First-principles data

compound	space group	case	functional	remark	result
underdense amorphous InGaZnO₄ of density 5.24 g/cm³	-	Ga atom (bonded to 4 O at 1.81 to 1.88 Å), quenched, defect-free, sample ID 4	HSE06 on r²SCAN geometries	such values missed their lab check; a learned potential made the glass	nuclear quadrupole coupling constant C_Q of ⁷¹Ga 15.0 MHz
4H-SiC	P63mc	Ge on C's site, 4H polytype, hexagonal (h) C site, charge +2, 2 unpaired electrons, no free-carrier scattering, averaged over directions	r²SCAN + T-matrix and Boltzmann transport	this method missed its lab check on dopants that give free carriers; the defect's scattering is probably a little low; leaves out scattering by the defect's spin or reorientation; rough, as its electronic state depends on the k-points; the force constants are rough; sensitive to a small gap between the defect's levels	lattice thermal conductivity at 300 K for a defect concentration of 1 × 10¹⁷ cm⁻³ 423 W/m·K; phonon thermal conductivity at 300 K and a defect density of 1 × 10¹⁸ cm⁻³ 390 W/m·K; phonon thermal conductivity at 300 K and a defect density of 1 × 10¹⁹ cm⁻³ 281 W/m·K; κph (T = 300 K, N_def = 1 × 10²⁰ cm⁻³) 133 W/m·K
gas-phase reaction Mn(EtCp)2 + H2O → Mn(EtCp)(OH) + EtCpH	-	-	PBE0-D3(BJ)	not checked against measurements; a ground state's spin is unsure; the products need a change of spin; the barrier from the reactants' complex may be much higher	single-step enthalpy of the transition state relative to separated reactants at 298 K 144.8 kJ mol⁻¹; ΔS_act at 298 K, 1 bar (one step, reactants at infinite separation) -139 J/(mol K)
amorphous InGaZnO_x (In/Ga/Zn molar ratio 5/1/3)	-	O atom (of a hydroxyl; neighbours Zn at 1.96 Å (which has 4 O), In at 2.10 Å (5 O); H at 0.975 Å; 0.97 Å from the defect) at interstitial H (charge -1; as a hydroxyl; nearest metals Zn at 2.4 Å, Zn at 2.5 Å, In at 2.5 Å, In at 2.9 Å and In at 3.3 Å)	LAK on r²SCAN geometries	such values missed their lab check; a learned potential made the glass; it may ionize in a larger cell; metals trap two of the electrons, and in HSE06 such forms are almost never as stable as charge +1; includes a lasting rearrangement of the glass	C_Q(¹⁷O) -6.76 MHz; quadrupolar asymmetry parameter ηQ 0.49
Al₃Zr (zirconium trialuminide)	I4/mmm	Zr-on-Al antisite (Zr_Al), D0_23 structure, Wyckoff multiplicity 4, site symmetry 4mm	PBEsol + dilute-defect thermodynamics with r²SCAN vibrations	not checked against measurements	base-10 logarithm of the equilibrium number of defects per lattice site at 400 °C in the stoichiometric compound -11.6; log10 of the equilibrium defect concentration per lattice site at 400 °C with 0.2 at.% excess Al -21.7; log10 of the equilibrium defect concentration per lattice site at 400 °C with 0.2 at.% excess Zr -2.7
Cu (copper)	Fm3̄m	Fe_Cu at the 60° 1/2⟨110⟩ dislocation, b = 1/2⟨110⟩, ξ ∥ ⟨110⟩, (111) glide plane, defect repeated periodically every 7.6 Å along the line	PBEsol	the same calculation in r2SCAN missed its lab check; only the best place tried, as it's hardly bound or is repelled	binding energy to the dislocation (positive = attractive) 0.01 eV
wurtzite GaN containing 4.17 at.% boron relative to total cations	-	(0001) film, +1% biaxial strain, one Ga₄₆B₂N₄₈ SQS, single-domain	LDA	the same calculation in r2SCAN+rVV10 missed its lab check	effective piezoelectric coefficient d33,f of a clamped film along the film normal 2.24 pm/V
gaseous C(OH)2⁺	-	doublet, cation of: dihydroxocarbon	ωB97X-D3(BJ)	-	ZPVE 0.899 eV; ω_min (harmonic) 505 cm^-1; highest vibrational frequency in the harmonic approximation 3668 cm^-1
gas-phase dissociative electron attachment e⁻ + CH2(SiMe3)2 → (CH3)2SiCH2Si(CH3)3⁻ + CH3	-	parent molecule: bis(trimethylsilyl)methane	ωB97M-V//ωB97X-D3(BJ)	not checked against measurements	thermochemical threshold at 0 K 2.91 eV
gaseous B(CH3)3	-	-	ωB97X-D3(BJ)	-	total dipole moment 0.02 D
SiCH₂CHCH₂ adsorbed on the Si-terminated NiSi₂(111) surface	-	-	optB88-vdW//rev-vdW-DF2	the same calculation in rev-vdW-DF2 missed its lab check	E_form (ref. CH₄(g), SiH₄(g), H₂(g)) 2.15 eV
N-doped 180° (010) domain wall (N on the O site) in the polar orthorhombic Pca2_1 phase of Hf₀.₅Zr₀.₅O₂	-	Pbca-like wall with tetragonal mode reversed and polar layers in registry, layered cation order along c, q = -1, defect at (0.25, 0.75, 0.25) in the nonpolar parent cell, 3-fold coordinated O site, one defect per 53 Å² of wall, wall motion with O passing through the cation plane	r²SCAN+rVV10	not checked against measurements; uncorrected for its images' field, which can attract the wall	energy barrier for the DW to step through the point defect, easy direction of motion 0.740 eV; energy barrier for the domain wall to step through the defect in the harder direction 0.789 eV; largest overall uphill energy for the domain wall to get past the defect, easier of the two directions 0.789 eV; overall energy barrier for the domain wall to pass the defect, harder direction 0.818 eV
free pair of neutral titanium and tellurium atoms	-	energetically lowest electronic state obtained	scalar-relativistic r²SCAN	-	energy of the highest occupied orbital at an internuclear distance of 0.6 Å -4.36 eV; energy of the highest occupied orbital at an internuclear distance of 0.7 Å -4.57 eV; energy of the highest occupied orbital at an internuclear distance of 0.8 Å -4.98 eV; energy of the highest occupied orbital at an internuclear distance of 0.9 Å -5.21 eV; energy of the highest occupied orbital at an internuclear distance of 1 Å -3.85 eV; energy of the highest occupied orbital at an internuclear distance of 1.1 Å -4.46 eV
the hcp Ru(0001) / one sheet of h-BN / hcp Ru(0001) junction	-	listed from the bottom up, matched at 13:16:13 surface cells, strained by up to 1.4%, each crystal's close-packed rows turned from the last one's by 14° then 14°, taking the sheet's zigzag rows	LAK + Landauer transport	the same calculation in r2SCAN missed its lab check on sharp joins of pure metals; an idealized interface; a layer is distorted or partly rebuilt	resistance-area product 3.63 fΩ m²; mean electron reflectance 85.9 %; area-normalised Landauer conductance, G/A 0.2370 ×10¹⁵ S/m²
splitting of surface-bound CH₃NCH₂ into surface-bound CH₃NCH and one hydrogen adatom on the nickel/silicon-terminated (010) face of NiSi (b the shortest axis, c the longest)	-	-	r²SCAN+rVV10//rev-vdW-DF2	the same calculation in rev-vdW-DF2 missed its lab check	Ea from the adsorbed reactant 1.07 eV; ETS relative to the gas-phase reactant -1.76 eV
one Cr atom on free-standing monolayer h-BN with a single B vacancy whose 3 rim atoms are replaced by O	-	where it lands	r²SCAN+rVV10	-	QTAIM charge of Cr 0.14 e; μ_Cr (Hirshfeld) 5.51 μ_B; total magnetic moment 6 μ_B; shortest Cr–O interatomic distance 2.44 Å